Within HSE06 on r2SCAN geometries, a Zn atom (bonded to 4 O; 3.23 Å from the defect) at an O vacancy with one H 2.2 Å away (charge -1; as H on metal; the missing O was bonded to 1 Ga and 2 Zn; the metals nearest to the vacant site are Zn at 1.6 Å, Ga at 1.7 Å, Zn at 1.7 Å, Zn at 2.7 Å and Zn at 3.3 Å) in amorphous InGaZnO<sub>4</sub> (a-InGaZnO<sub>4</sub>) (remark: such values missed their lab check; a learned potential made the glass; it may ionize in a larger cell; metals trap two of the electrons, and in HSE06 such forms are almost never as stable as charge +1; the sign means little, as η is near 1) is found to have a quadrupole coupling C_Q of ⁶⁷Zn of -31.3 MHz.

A Zn atom (bonded to 5 O at 1.94 to 2.45 Å) in a-InZnO (In:Zn = 1:2) (defect-free, quenched sample 3) was studied in r2SCAN with semicore states (remark: such values missed their lab check; a learned potential made the glass), where its quadrupole coupling C_Q of ⁶⁷Zn equals -12.7 MHz.

A Zn atom (bonded to 4 O; 3.55 Å from the defect) at an O vacancy with one H 4.3 Å away (charge -1; as H on metal; the missing O was bonded to 2 In and 2 Zn; the metals nearest to the vacant site are In at 1.7 Å, Zn at 1.9 Å, Zn at 2.0 Å, Zn at 2.6 Å and Zn at 3.3 Å) in amorphous In-Ga-Zn-O (In:Ga:Zn = 1:1:2) was studied in DFT (r2SCAN) (remark: such values missed their lab check; a learned potential made the glass; it may ionize in a larger cell; metals trap two of the electrons, and in HSE06 such forms are almost never as stable as charge +1; includes a lasting rearrangement of the glass), where its quadrupole coupling C_Q of ⁶⁷Zn equals 12.5 MHz and its field-gradient asymmetry η equals 0.46.

A Zn atom (bonded to 4 O; to 5 O without the defect; 2.10 Å from the defect) at an O vacancy (charge 0; the missing O was bonded to 1 In and 3 Zn; nearest metals In at 1.7 Å, Zn at 1.8 Å, Zn at 2.1 Å, Zn at 2.5 Å and In at 3.3 Å) in amorphous In-Zn oxide (In:Zn = 1:3) was studied in LAK on r2SCAN geometries (remark: such values missed their lab check; a learned potential made the glass; it may ionize in a larger cell), where its quadrupole coupling C_Q of ⁶⁷Zn equals -20.0 MHz.

A Zn atom (bonded to 4 O; 3.79 Å from the defect) at an O vacancy with one H 2.2 Å away (charge -1; as H on metal; the missing O was bonded to 1 Ga and 2 Zn; the metals nearest to the vacant site are In at 1.6 Å, In at 1.8 Å, Ga at 2.5 Å, Zn at 2.6 Å and Zn at 3.2 Å) in amorphous In-Ga-Zn-O (In:Ga:Zn = 2:1:3) was studied in HSE06 on r2SCAN geometries (remark: such values missed their lab check; a learned potential made the glass; the structure isn't a minimum in HSE06; metals trap two of the electrons, and in HSE06 such forms are almost never as stable as charge +1; includes a lasting rearrangement of the glass), where its quadrupole coupling C_Q of ⁶⁷Zn equals 28.2 MHz.

Within LAK on r2SCAN geometries, a Zn atom (bonded to 4 O; 3.97 Å from the defect) at interstitial H (charge -1; as a hydroxyl; nearest metals Zn at 2.6 Å, Zn at 2.7 Å, Zn at 2.9 Å, Ga at 3.0 Å and In at 3.2 Å) in amorphous In-Ga-Zn-O (In:Ga:Zn = 1:3:6) (remark: such values missed their lab check; a learned potential made the glass; it may ionize in a larger cell; metals trap two of the electrons, and in HSE06 such forms are almost never as stable as charge +1) is found to have a quadrupole coupling C_Q of ⁶⁷Zn of 27.7 MHz.

A Zn atom (bonded to 4 O; 3.56 Å from the defect) at an O vacancy (charge +2; the missing O was bonded to 1 Ga and 3 Zn; nearest metals Ga at 1.8 Å, Zn at 2.2 Å, Zn at 2.3 Å, Zn at 2.3 Å and Zn at 3.1 Å) in a-GaZnO (Ga:Zn = 1:2) was studied in LAK on r2SCAN geometries (remark: such values missed their lab check; a learned potential made the glass), where its quadrupole coupling C_Q of ⁶⁷Zn equals 39.3 MHz.

Within LAK on r2SCAN geometries, a Zn atom (bonded to 4 O at 1.96 to 2.01 Å) (the lower in coupling of 2 such) in a-GaZnO (Ga:Zn = 1:5) (defect-free, quenched sample 7) (remark: such values missed their lab check; a learned potential made the glass) is found to have a quadrupole coupling C_Q of ⁶⁷Zn of -11.2 MHz.

A Zn atom (bonded to 4 O; 3.61 Å from the defect) at interstitial H (charge -1; as a hydroxyl; nearest metals Ga at 2.4 Å, Zn at 2.6 Å, In at 3.0 Å, Ga at 3.1 Å and Ga at 3.5 Å) in amorphous In-Ga-Zn-O (In:Ga:Zn = 1:2:1) was studied in DFT (r2SCAN) (remark: such values missed their lab check; a learned potential made the glass; it may ionize in a larger cell; metals trap two of the electrons, and in HSE06 such forms are almost never as stable as charge +1), where its quadrupole coupling C_Q of ⁶⁷Zn equals 15.6 MHz and its field-gradient asymmetry η equals 0.45.

A Zn atom (bonded to 5 O; to 4 O without the defect; 2.50 Å from the defect) at interstitial H (charge -1; as a hydroxyl; nearest metals Ga at 2.2 Å, Zn at 2.5 Å, Ga at 2.5 Å, Ga at 2.7 Å and Ga at 3.1 Å) in amorphous Ga-Zn oxide (Ga:Zn = 5:1) was studied in HSE06 on r2SCAN geometries (remark: such values missed their lab check; a learned potential made the glass; metals trap two of the electrons; includes a lasting rearrangement of the glass), where its quadrupole coupling C_Q of ⁶⁷Zn equals 21.9 MHz.

A Zn atom (bonded to 4 O; 3.39 Å from the defect) at an O vacancy holding one H (charge +1; as H on metal; the missing O was bonded to 2 Ga and 1 Zn; nearest metals Ga at 1.6 Å, Zn at 1.9 Å, Ga at 2.1 Å, Zn at 3.4 Å and Zn at 3.7 Å) in a-GaZnO (Ga:Zn = 2:1) was studied in HSE06 on r2SCAN geometries (remark: such values missed their lab check; a learned potential made the glass), where its quadrupole coupling C_Q of ⁶⁷Zn equals 38.8 MHz.

A Zn atom (bonded to 4 O at 1.88 to 2.00 Å) in amorphous In-Ga-Zn-O (In:Ga:Zn = 4:1:1) (defect-free, quenched sample 5) was studied in r2SCAN with semicore states (remark: such values missed their lab check; a learned potential made the glass), where its quadrupole coupling C_Q of ⁶⁷Zn equals -19.9 MHz.